First-principles data

Crystal  Symmetry  Case  Theory  Remark  Electron effective mass [electron masses]  measured
MgLiP  P-62m, hexagonal  -  WC  doubtful: the gap is so narrow that the bands may be inverted  0.30  -
wurtzite CuCl  P63mc  -0.8% uniaxial strain along [1-100]  RPBE  -  0.25  unstrained CuCl (phase not stated): electron mass = 0.43 m_e (derived from exciton-electron collision model and exciton reduced mass 0.39, H-band luminescence shift)